{"formula": "VTe2", "sg": "P-3m1", "xc": "DFT (LDA)", "remark": "doubtful", "lowest ω_opt(Γ) (< 0 if imaginary) [cm-1]": 111.0}